r²SCAN run on Pd7SnGe2 (I4/mmm), (100) surface, 8.0 Å film finished: workfunction = 4.56 eV
HSE run on Hf₃ZrIn₃(0001) (P6₃/m), 7.5 Å film finished: workfunction = 4.24 eV
HISS run on Y₅CuGa₄(101) (P4/mmm), 13.7 Å film finished: workfunction = 3.54 eV
HSEsol run on Y₃CuGa₂Al₃(101̄0) (P6̄2m), 6.0 Å film finished: workfunction = 3.42 eV
GGA-PBEsol run on BaMgZnGa₂(100) (I4̄m2), 6.8 Å film finished: workfunction = 3.24 eV
rMS-RPBEl run on PdSe(112̄0) (R3m), 21.2 Å film finished: workfunction = 4.93 eV
TM run on MnCoS₂ (P4̄m2), sheet, 2 layers finished: workfunction = 4.89 eV
rVV10 run on Ge₃Te₄ (R3̄m), sheet, 2 layers finished: workfunction = 5.04 eV